Computed values

HSE06 on r²SCAN geometries (VASP) predicts that Mg substituting for Ga at the (110) antiphase boundary in GaAs (space group F-43m) (after in-plane rigid-body translation from the ideal structure, charge state -1, relative to the same site in the bulk) (remark: not checked against measurements; the reference site may not be converged) has a site energy ΔE with a coordination shell of 1 Ga and 3 As, 0.9 Å from the central plane of the planar defect of 0.619 eV and an E_seg (3.0 Å from the fault midplane, coordinated by 4 As) of -0.099 eV. r²SCAN (VASP) gives C_Si at the ISF on the (111) plane in SiC (space group F-43m) (net charge 0, measured from its energy on the bulk site) (remark: not checked against measurements) a segregation energy in a hexagonally stacked layer 0.3 Å from the fault centre towards the cation face of 0.021 eV, a site energy E_site in hexagonal (ABA) stacking at a distance of 2.2 Å from the central plane of the fault in the anion-face direction of 0.046 eV, an E_seg (cubic stacking, 2.8 Å from the fault midplane toward the cation face) of -0.014 eV, a relative energy of the site in a cubic-stacked layer 4.7 Å from the fault centre towards the anion-terminated face of 0.009 eV and a relative energy of the site in a cubic-stacked layer 12.3 Å from the fault centre towards the anion-terminated face of 0.000 eV. PBEsol on rescaled r²SCAN geometries (VASP) predicts that interstitial silver at a coherent (111) twin boundary in Si (space group Fd-3m) (charge state +1, relative to its most stable bulk site) (remark: not checked against measurements) has an E_seg (0.0 Å from the fault midplane, coordinated by 6 Si) of -0.187 eV. HSE06 on r²SCAN geometries (VASP) predicts that Bi_Ge at the ESF on the (111) plane in Ge (space group Fd-3m) (net charge +1, measured from its energy on the bulk site) (remark: not checked against measurements) has a segregation energy in a cubic-stacked layer 1.2 Å from the fault centre of -0.012 eV and a segregation energy in a hexagonally stacked layer 2.0 Å from the fault centre of -0.065 eV. r²SCAN (VASP) gives Sn_Ga at the (111) CTB in GaP (space group F-43m) (polar rotation twin boundary, defect charge +1, with respect to the same defect in the bulk on the lower-energy side) (remark: not checked against measurements; uncertain by about 0.005 eV from the potential step across the fault) a site energy E_site in hexagonal (ABA) stacking at a distance of 1.2 Å from the central plane of the fault in the anion-face direction of -0.025 eV, an E_seg (cubic stacking, 2.0 Å from the fault midplane toward the cation face) of -0.013 eV, a relative energy of the site in a cubic-stacked layer 4.3 Å from the fault centre towards the anion-terminated face of 0.000 eV, an E_seg (cubic stacking, 5.1 Å from the fault midplane toward the cation face) of 0.000 eV and a relative energy of the site in a cubic-stacked layer 7.5 Å from the fault centre towards the anion-terminated face of 0.000 eV. PBEsol on rescaled r²SCAN geometries (VASP) predicts that Hf_Al at the ISF on the (111) plane in Al (space group Fm-3m) (referenced to the corresponding site in the bulk crystal) (remark: not checked against measurements; the reference site may not be converged) has a segregation energy in a hexagonally stacked layer 1.2 Å from the fault centre of -0.140 eV and a segregation energy in a cubic-stacked layer 3.5 Å from the fault centre of -0.062 eV. HSE06 on r²SCAN geometries (VASP) gives B_In at the ISF on the (111) plane in InP (space group F-43m) (net charge 0, measured from its energy on the bulk site) (remark: not checked against measurements) a segregation energy in a hexagonally stacked layer 0.4 Å from the fault centre towards the cation face of 0.029 eV, a site energy E_site in hexagonal (ABA) stacking at a distance of 3.0 Å from the central plane of the fault in the anion-face direction of 0.057 eV and an E_seg (cubic stacking, 3.9 Å from the fault midplane toward the cation face) of -0.017 eV.